Computed values

Calculations on Al5Cu3Rh2 in Cm with GGA-PBE yield a volume of 15 Å^3/atom. Calculations on a sheet of BiSbSeTe2 in C2/m (N = 2 layers) with PBE+D3(BJ) yield a valence band maximum below the vacuum level of 4.9 eV. With GGA-PBEsol, we obtain for AsPS3Y4 in P-6m2 a volume of 24 Å^3/atom. Calculations on an In(Si) center (site 1 of 2) in C2SiTa in P3m1 (1 out of 8) with r2SCAN meta-GGA yield a near-Fermi-level density of states (DOS, window half-width ≈ 0.4 eV) of 0.169 states/eV per atom. Calculations on a V(Li) (q = 0) center (13-fold site) in Li15Si4 in I-43d (38-atom simulation cell, Li-rich chemical potentials) with PET-OMat-S (machine-learned potential) yield a defect formation energy of 1.1 eV. With GGA-PBEsol, we obtain for a sheet of HfZr3Sn4Se16 a formation energy of -0.8 eV/atom. Calculations on CdMg2O3 (100) in C2/m (t_film = 6.6 Å) with GGA-PBEsol yield a valence band maximum below the vacuum level of 4.8 eV. With SCAN, we obtain for AlCoO3 (10-11) in R-3 (t_film = 7.9 Å) (remark: doubtful: it includes the strain energy of another functional's geometry) a γ_surf of 3.0 J/m². Calculations on molybdenum mononitride (11-20) in P63/mmc (t_film = 7.1 Å) with GGA-PBEsol yield a work function Φ of 4.3 eV. In experiments on MoN (phase not stated), the work function is 5.33 eV (capacitor top electrode material). With DFT-LDA, we obtain for the (100) surface of rutile VO2 in P42/mnm (4.5 Å film) a work function Φ of 5.7 eV. In the lab, VO2 (P21/c) shows a work function of 4.81 eV. With GGA-PBEsol, we obtain for a Pb(Li) center (next to 2 Br and 4 Cl) in BrClLi2 in P4/mmm (1 out of 16) a total magnetization of the cell of 1 μ_B and a maximum spin magnetic moment on a single atom of 0.206 μ_B. With GGA-PBEsol, we obtain for GeO4Sn (010) in P21/c (t_film = 9.3 Å) a conduction band minimum below the vacuum level of 6.4 eV. Calculations on tantala (010) in Cmmm (t_film = 6.5 Å) with revPBE yield a conduction band minimum below the vacuum level of 3.5 eV. In the lab, Ta2O5 (phase not stated) shows an electron affinity of 3.3 eV. Calculations on a sheet of 2H-WSSe in P63mc (3 layers) with HSE06 hybrid DFT (remark: doubtful) yield a conduction band minimum below the vacuum level of 3.3 eV. Calculations on a V(Mg) (q = 0) center in MgO2Zn in R-3m (+2.4% biaxial strain in the (0001) plane (cubic {111}), 28-atom supercell, referenced to the pure elements) with PBE+D3(BJ) (remark: doubtful: it includes the strain energy of another functional's geometry) yield a defect formation energy of 7.5 eV. Calculations on Al4As5Ga4N2P in Cm with GFN1-xTB (tight binding) yield a longitudinal acoustic velocity (polycrystalline average) of 5.018 km/s, a polycrystalline transverse sound velocity of 2.811 km/s and a θ_D from elastic constants of 346.2 K.